1. TaPd$_{2}$ (space group Cmcm, #63): DFT-PBEsol bulk modulus 225 GPa
2. PbS2 (space group Pnnm): DFT-HSE06 calculated direct band gap 1.609 eV
3. MgLaNi$_{2}$Ge$_{2}$ (space group P$\bar{3}$m1, #164): DFT-PBEsol intrinsic resistivity at 300 K 49 μΩ cm
4. CsCl$_{2}$ (space group I4/mmm, #139), uniaxial ε_[100] = -1.5%, ε$_{⊥}$ = 0: DFT-r2SCAN mean nearest-neighbour distance 2.788 Å, shortest Cl–X distance (X in the first shell) 2.174 Å, largest Cl–ligand distance in the first coordination shell 2.753 Å